Computed values

compound  system  method  remark  result
(101)-oriented alpha-cristobalite SiO2 with 4.9 Q3 Si-OH surface sites per nm²  band of the Si-O stretch of OH bonded to Si (mixed with the bend of OH bonded to Si; motion of the slab's own bonds; 7 modes per cell) at the reacting site before the step O-SiMe3* + WF6 → O-WF5* + SiMe3F (earlier: SiMe3(NMe2) binds at O-H and loses NMe2 as HNMe2), 1.6 nm² cell  PBEsol  such values missed their lab check in r2SCAN+rVV10  harmonic wavenumber (intensity-weighted mean) 904 cm-1
Si(001)-(2×1) slab with the remaining surface sites passivated by hydrogen  band of the antisymmetric B-H stretch of BH2 bonded to two Si (one mode per cell) at the reacting site after the step BH3(g) → BH2* + H* (at neighbouring atoms of two dimers in one row (bare Si and bare Si)), 2.4 nm² cell  r2SCAN+rVV10  the product may have lower forms  harmonic wavenumber 2645 cm-1; anharmonic wavenumber (Morse estimate) 2545 cm-1; harmonic wavenumber with D in place of H 1976 cm-1
Si3N4(0001) (β phase, clean surface)  band of the C-H stretch of CH3 bonded to two Si (the 3rd highest in wavenumber of 3 such; one mode per cell) at the reacting site after the step SiMe3(NMe2) → SiMe3* + NMe2*, 1.5 nm² cell  PBEsol  such values missed their lab check in r2SCAN+rVV10; the product may have lower forms  harmonic wavenumber 2115 cm-1
bare molybdenum (110) substrate  band of the umbrella of CH3 bonded to Mo and Si (mixed with the antisymmetric deformation of CH3 bonded to Mo and Si; 3 modes per cell) at the reacting site after the step SiMe3(NMe2) → SiMe3* + NMe2*, 1.1 nm² cell  r2SCAN+rVV10  such values missed their lab check in r2SCAN+rVV10; the product may have lower forms  harmonic wavenumber (intensity-weighted mean) 1336 cm-1; harmonic wavenumber with D in place of H 997 cm-1